r2SCAN gives Sc diffusion along the coincidence interface of Rh(111) with O-terminated α-quartz SiO2(0001) (matched at 13:4 surface cells, rotated by 13.9°, SiO2 strained by -1.5% and -1.5%) (remark: this method missed its lab check; an idealized interface; metastable, as the host can rebuild around the defect) an E_m of the substitutional Sc–Rh vacancy pair along [-101] of 2.16 eV, an E_m of the substitutional Sc–Rh vacancy pair along [1-21] of 2.16 eV, a barrier to scandium migration by an interstitial or interstitialcy mechanism along [-101] of 1.72 eV and a barrier to scandium migration by an interstitial or interstitialcy mechanism along [1-21] of 1.72 eV.